Simulation summary

Within HSE06, O-site P in monoclinic HfO2 (charge +2, spin 1/2, on the O site with 3 Hf at a mean 2.08 Å, about C1 symmetry, nucleus: O with 3 Hf at 2.07 to 2.17 Å and 1 P at 2.36 Å, 2.36 Å from the atom with the most spin) (remark: this charge is never the stable one) is found to have a principal component of A(¹⁷O) with the smallest absolute value of -11.3 MHz, a ¹⁷O HFC principal value Aii (second largest in magnitude) of -11.9 MHz, a ¹⁷O principal hyperfine coupling constant (largest in magnitude) of -38.2 MHz and a core-polarization contribution to the ¹⁷O isotropic hyperfine coupling constant of 6.89 MHz.